DFT results

When TaIrZn₂ in I4̄m2 is calculated with DFT-r2SCAN, the length of lattice vector a is 4.231 Å, the c-axis lattice parameter is 6.598 Å, the volumetric mass density is 14.17 g/cc, the average nearest-neighbor distance ⟨dNN⟩ is 2.683 Å and the minimum distance between any two atoms is 2.683 Å.
We ran DFT-r2SCAN on a (100)-oriented slab of NbMo₂Al₈ (about 14 Å thick, orientation given in the ordered crystal's axes, with titanium in place of the outermost aluminum) and found that its D(E) averaged from about 0.2 eV below to about 0.2 eV above EF is 0.350 states/eV per atom.
When the Ti₄Fe(101) surface in I4/m (11.0 Å thin film) is calculated with DFT-r2SCAN, the average nearest-neighbor distance ⟨dNN⟩ is 2.435 Å, the z_max − z_min of the slab's atomic positions is 10.32 Å and the minimum distance between any two atoms is 2.313 Å.
We ran DFT (LDA) on a neutral Ni monovacancy in YNiCu in Pmma (24-atom cell, μi = μi(pure element)) (remark: doubtful: it includes the strain energy of another functional's geometry) and found that its formation enthalpy is 1.15 eV.
When the Zr₄Al(110) surface in I4/m (5.0 Å thin film) is calculated with DFT-HSE06, the theoretical band gap is 0.00 eV.
When a neutral Sc-on-Zn antisite in ScPdZn₄ in F4̄3m (24-atom host supercell) is calculated with DFT-PBEsol, the D(E) averaged from about 0.4 eV below to about 0.4 eV above EF is 0.647 states/eV per atom.
We ran DFT-r2SCAN on the IrPt₈(001) surface in I4/mmm (3.9 Å thin film) and found that its D(E) averaged from about 0.2 eV below to about 0.2 eV above EF is 1.330 states/eV per atom.
When substitutional Ba on the K site in FrK₂As in Fm3̄m (substitution level 1/16) is calculated with DFT-HSE06, the theoretical energy gap between occupied and unoccupied states is 0.000 eV.
We ran r²SCAN+rVV10 on the NiCu₂Zn₃(101̄0) surface in P3̄m1 (7.1 Å thin film) and found that its D(E) averaged from about 0.2 eV below to about 0.2 eV above EF is 0.403 states/eV per atom.
When the LaPtGa₂Al(100) surface in Imm2 (17.0 Å thin film) is calculated with DFT-HSE06 (remark: doubtful: it includes the strain energy of another functional's geometry), the γ_surf is 1.36 J/m2.
We ran DFT-HSE06 on a neutral Hg monovacancy (site 3 of 3) in Cd₃Hg₃S₅Te in P3m1 (36-atom host supercell) and found that its theoretical maximum gap around the Fermi energy is 0.529 eV and its theoretical energy gap between occupied and unoccupied states is 0.000 eV.
When ZnMoF₆ in R3̄ is calculated with HSE12s, the maximum local spin moment is 1.323 Bohr magnetons.